Computed values

MgIr [C2/m] | r²SCAN | bare Drude plasma energy: 4.08 eV | minimum Drude plasma frequency over polarization directions: 3.41 eV | lowest plasmon energy: 13.29 eV | solar-weighted absorptance of an optically thick sample: 47 % | luminous transmittance T_lum for a 10 nm thin film: 16 % | spectral width of the hyperbolic regime: 0.00 eV
WRuPd [Cmcm] | r²SCAN | bare Drude plasma energy: 4.44 eV | minimum Drude plasma frequency over polarization directions: 2.89 eV | lowest plasmon energy: 10.53 eV | solar-weighted absorptance of an optically thick sample: 36 % | luminous transmittance T_lum for a 10 nm thin film: 12 % | spectral width of the hyperbolic regime: 0.00 eV
TaIr4Al5 [P4/mmm] | r²SCAN | bare Drude plasma energy: 4.04 eV | minimum Drude plasma frequency over polarization directions: 3.87 eV | lowest plasmon energy: 23.11 eV | −ε1/ε2 at 633 nm: 0.08 | solar-weighted absorptance of an optically thick sample: 45 % | luminous transmittance T_lum for a 10 nm thin film: 27 %
VW4Mo [C2/m] | r²SCAN | bare Drude plasma energy: 6.86 eV | minimum Drude plasma frequency over polarization directions: 6.68 eV | lowest plasmon energy: 10.75 eV | −ε1/ε2 at 633 nm: 0.06 | solar-weighted absorptance of an optically thick sample: 37 % | luminous transmittance T_lum for a 10 nm thin film: 19 %
Ti4CuAlN2 [P-6m2] | r²SCAN | bare Drude plasma energy: 3.12 eV | minimum Drude plasma frequency over polarization directions: 2.19 eV | lowest plasmon energy: 15.70 eV | solar-weighted absorptance of an optically thick sample: 45 % | luminous transmittance T_lum for a 10 nm thin film: 24 % | spectral width of the hyperbolic regime: 0.00 eV
ScTaRuIr [F-43m] | r²SCAN | bare Drude plasma energy: 4.85 eV | lowest plasmon energy: 14.22 eV | solar-weighted absorptance of an optically thick sample: 46 % | luminous transmittance T_lum for a 10 nm thin film: 25 % | average imaginary part of the interband relative permittivity (800–2500 nm): 27
HfTi4Mn5 [P4/mmm] | r²SCAN | bare Drude plasma energy: 4.34 eV | minimum Drude plasma frequency over polarization directions: 2.38 eV | lowest plasmon energy: 9.68 eV | solar-weighted absorptance of an optically thick sample: 43 % | luminous transmittance T_lum for a 10 nm thin film: 34 % | spectral width of the hyperbolic regime: 0.00 eV
Ni4Rh3Cu [I4/mmm] | r²SCAN | bare Drude plasma energy: 4.99 eV | minimum Drude plasma frequency over polarization directions: 3.99 eV | −ε1/ε2 at 633 nm: 0.64 | solar-weighted absorptance of an optically thick sample: 25 % | luminous transmittance T_lum for a 10 nm thin film: 15 % | spectral width of the hyperbolic regime: 0.00 eV
La2Ir4PdGe3 [P-4m2] | r²SCAN | bare Drude plasma energy: 2.81 eV | minimum Drude plasma frequency over polarization directions: 1.59 eV | lowest plasmon energy: 14.74 eV | solar-weighted absorptance of an optically thick sample: 45 % | luminous transmittance T_lum for a 10 nm thin film: 25 % | spectral width of the hyperbolic regime: 0.00 eV
SrCuAlSi2 [I-4m2] | r²SCAN | bare Drude plasma energy: 3.44 eV | minimum Drude plasma frequency over polarization directions: 2.95 eV | lowest plasmon energy: 14.62 eV | solar-weighted absorptance of an optically thick sample: 51 % | luminous transmittance T_lum for a 10 nm thin film: 22 % | spectral width of the hyperbolic regime: 0.00 eV
Ta2Nb2In [C2/m] | r²SCAN | bare Drude plasma energy: 3.47 eV | minimum Drude plasma frequency over polarization directions: 3.33 eV | lowest plasmon energy: 19.59 eV | solar-weighted absorptance of an optically thick sample: 40 % | luminous transmittance T_lum for a 10 nm thin film: 18 % | spectral width of the hyperbolic regime: 0.00 eV
YScPt [P-62m] | r²SCAN | bare Drude plasma energy: 2.38 eV | minimum Drude plasma frequency over polarization directions: 1.62 eV | lowest plasmon energy: 12.76 eV | −ε1/ε2 at 633 nm: 0.00 | solar-weighted absorptance of an optically thick sample: 51 % | luminous transmittance T_lum for a 10 nm thin film: 36 %
BaAu4Ga2Al [R-3m] | r²SCAN | bare Drude plasma energy: 5.37 eV | minimum Drude plasma frequency over polarization directions: 2.27 eV | lowest plasmon energy: 11.05 eV | −ε1/ε2 at 633 nm: 0.29 | solar-weighted absorptance of an optically thick sample: 32 % | luminous transmittance T_lum for a 10 nm thin film: 20 %
Zr3NiCuAuAl3 [P-6] | r²SCAN | bare Drude plasma energy: 2.29 eV | minimum Drude plasma frequency over polarization directions: 1.59 eV | lowest plasmon energy: 15.92 eV | solar-weighted absorptance of an optically thick sample: 43 % | luminous transmittance T_lum for a 10 nm thin film: 22 % | spectral width of the hyperbolic regime: 0.00 eV
Pd14AgBi [P4/mmm] | r²SCAN | bare Drude plasma energy: 3.59 eV | minimum Drude plasma frequency over polarization directions: 3.28 eV | −ε1/ε2 at 633 nm: 0.63 | solar-weighted absorptance of an optically thick sample: 30 % | luminous transmittance T_lum for a 10 nm thin film: 23 % | spectral width of the hyperbolic regime: 0.00 eV
CaPt3O4 [Pm-3n] | r²SCAN | bare Drude plasma energy: 1.73 eV | solar-weighted absorptance of an optically thick sample: 60 % | luminous transmittance T_lum for a 10 nm thin film: 43 % | average imaginary part of the interband relative permittivity (800–2500 nm): 16
BaPtAl3 [I4mm] | r²SCAN | bare Drude plasma energy: 4.82 eV | minimum Drude plasma frequency over polarization directions: 4.20 eV | lowest plasmon energy: 12.04 eV | −ε1/ε2 at 633 nm: 0.74 | solar-weighted absorptance of an optically thick sample: 35 % | luminous transmittance T_lum for a 10 nm thin film: 34 %
La4Ni2Ag3 [P2/m] | r²SCAN | bare Drude plasma energy: 3.21 eV | minimum Drude plasma frequency over polarization directions: 2.58 eV | lowest plasmon energy: 10.81 eV | −ε1/ε2 at 633 nm: 0.28 | solar-weighted absorptance of an optically thick sample: 40 % | luminous transmittance T_lum for a 10 nm thin film: 31 %
La6Pt2In [C2/m] | r²SCAN | bare Drude plasma energy: 2.59 eV | minimum Drude plasma frequency over polarization directions: 2.41 eV | lowest plasmon energy: 11.20 eV | −ε1/ε2 at 633 nm: 0.24 | solar-weighted absorptance of an optically thick sample: 38 % | luminous transmittance T_lum for a 10 nm thin film: 23 %
Cu3MnSe4 [P-43m] | r²SCAN | bare Drude plasma energy: 1.75 eV | lowest plasmon energy: 16.80 eV | solar-weighted absorptance of an optically thick sample: 71 % | luminous transmittance T_lum for a 10 nm thin film: 61 % | average imaginary part of the interband relative permittivity (800–2500 nm): 10
La5Pd2Ge5 [C2/m] | r²SCAN | bare Drude plasma energy: 1.93 eV | minimum Drude plasma frequency over polarization directions: 1.63 eV | lowest plasmon energy: 13.52 eV | solar-weighted absorptance of an optically thick sample: 49 % | luminous transmittance T_lum for a 10 nm thin film: 29 % | spectral width of the hyperbolic regime: 0.00 eV
HfTaC2 [R-3m] | r²SCAN | bare Drude plasma energy: 6.44 eV | minimum Drude plasma frequency over polarization directions: 6.35 eV | lowest plasmon energy: 22.50 eV | −ε1/ε2 at 633 nm: 0.04 | solar-weighted absorptance of an optically thick sample: 44 % | luminous transmittance T_lum for a 10 nm thin film: 59 %
Sr2Ca6Ir [Fm-3m] | r²SCAN | bare Drude plasma energy: 2.62 eV | lowest plasmon energy: 4.46 eV | transparency bandwidth above the plasmon resonance: 0.00 eV | −ε1/ε2 at 633 nm: 0.93 | solar-weighted absorptance of an optically thick sample: 34 % | luminous transmittance T_lum for a 10 nm thin film: 55 %
Cs2InBi2 [C2/m] | r2SCAN+rVV10 | bare Drude plasma energy: 0.93 eV | minimum Drude plasma frequency over polarization directions: 0.60 eV | lowest plasmon energy: 8.85 eV | solar-weighted absorptance of an optically thick sample: 65 % | luminous transmittance T_lum for a 10 nm thin film: 41 % | spectral width of the hyperbolic regime: 0.00 eV